DFT results

With HSE12s, we obtain for the (110) surface of TaPt [P4/nmm] (14.2 Å film) a WF of 4.82 eV.
Calculations on a (110) film of LaCoPdP2 (about 8 Å thick ({100} on the underlying tetragonal axes)) with PBEsol yield a WF of 4.02 eV.
With r2SCAN+rVV10, we obtain for a (101)-oriented surface of tetragonal Ag4Cu [P4/mmm, no. 123] (8.4 Å film) a WF of 4.32 eV.
Calculations on a (100)-oriented surface of tetragonal CaRuRhC2 [I-4m2, no. 119] (11.1 Å film) with HSE06 yield a WF of 4.75 eV.
Calculations on a (100)-oriented surface of tetragonal Ir8Pt [I4/mmm, no. 139] (12.2 Å film) with r2SCAN yield a WF of 4.93 eV.
Calculations on the (010) surface of Ca2PdCuAl4 [Amm2] (4.2 Å film) with vdW-DF2 yield a WF of 3.47 eV.
With r2SCAN+rVV10, we obtain for a (100)-oriented surface of orthorhombic ZrNi5B2 [Immm, no. 71] (8.4 Å film) a WF of 4.51 eV.
With SG4, we obtain for a (110)-oriented surface of tetragonal Ca5AuZn4 [P4/mmm, no. 123] (10.2 Å film) a WF of 2.90 eV.
Calculations on a (110)-oriented surface of cubic MoAl [Fd-3m, no. 227] (6.5 Å film) with LDA yield a WF of 4.86 eV.
With r2SCAN, we obtain for a (11-20)-oriented surface of hexagonal Mg4IrPtAl2 [P-6m2, no. 187] (6.5 Å film) a WF of 4.06 eV.
Calculations on a (0001)-oriented surface of trigonal TaAlSi [P3212, no. 153] (13.5 Å film) with PBEsol yield a WF of 4.01 eV.
Calculations on a (001)-oriented surface of orthorhombic NbNi4 [Imma, no. 74] (18.3 Å film) with MGGAC yield a WF of 4.86 eV.
Calculations on a (001)-oriented surface of orthorhombic Ni3Ge [Pmmn, no. 59] (8.6 Å film) with PBEsol yield a WF of 5.00 eV.
With LDA, we obtain for the (10-11) surface of Ni2CuSn4 [R-3m] (10.7 Å film) a WF of 4.43 eV.
Calculations on the (100) surface of La2Cu2Ga [Immm] (6.4 Å film) with r2SCAN+SOC yield a WF of 3.06 eV.
With HSE06, we obtain for a (10-10)-oriented surface of hexagonal SrPt3Si2 [P63/mmc, no. 194] (10.9 Å film) a WF of 4.28 eV.